DFT (r2SCAN) gives vacancy-compensated Bi-doped Pca2₁ ZrO<sub>2</sub>, Bi on 18.8% of cation sites and vacancies on 4.69% of O sites (fully relaxed, single Zr<sub>26</sub>Bi<sub>6</sub>O<sub>61</sub> SQS) (remark: a more distorted form of the stress-free polar phase is lower) a one third of the trace of the static dielectric tensor at fixed strain of 30.3, an ε<sub>aa</sub>(0) at fixed strain, a being the long axis of 25.7, a static relative permittivity ε<sub>r</sub> along the b axis at constant strain of 31.2 and an ε<sub>33</sub>^S (static, polar axis c) of 34.0.
r2SCAN+rVV10 gives vacancy-compensated Al-doped Pca2₁ HfO<sub>2</sub>, Al on 6.25% of cation sites and vacancies on 1.56% of O sites ((111) film, ε<sub>xx</sub> = ε<sub>yy</sub> = +1%, single SQS cell (Hf<sub>30</sub>Al<sub>2</sub>O<sub>63</sub>)) (remark: not checked against measurements) a one third of the trace of the static dielectric tensor at fixed strain of 23.1, an out-of-plane static dielectric constant at fixed strain of 24.1, a mean optical dielectric constant of 4.62, an ε<sub>aa</sub>(0) at fixed strain, a being the long axis of 19.2, a static relative permittivity ε<sub>r</sub> along the b axis at constant strain of 24.3 and an ε<sub>33</sub>^S (static, polar axis c) of 25.7.
DFT (LDA) gives oxygen-deficient ferroelectric o-phase ZrO<sub>2</sub> (Pca2_1), uncompensated, O-site vacancy fraction 1.56% ((111) film under -2% biaxial epitaxial strain, Zr<sub>32</sub>O<sub>63</sub> cell) (remark: not checked against measurements) a one third of the trace of the static dielectric tensor at fixed strain of 23.5, an out-of-plane static dielectric constant at fixed strain of 24.6, a mean optical dielectric constant of 5.77, an ε<sub>aa</sub>(0) at fixed strain, a being the long axis of 20.4, a static relative permittivity ε<sub>r</sub> along the b axis at constant strain of 25.0 and an ε<sub>33</sub>^S (static, polar axis c) of 25.1.
r2SCAN+rVV10 with PBEsol's Born charges and ε∞ gives Zr-substituted anatase TiO<sub>2</sub> (1 Zr on Ti sites per 8 formula units) (epitaxial (001) film at 0% misfit strain, P-42m symmetry, undistorted anatase axes with a ≤ b, single-domain state at 0 K, strain held fixed) (remark: this method missed its lab check) an average static permittivity ⟨ε<sub>s</sub>⟩ of 61.3, a static relative permittivity along the film normal of 25.8, a static dielectric constant ε<sub>0</sub> in the a direction of 79.1, a b-axis static k value of 79.1 and an ε<sub>c</sub>(0) of 25.8.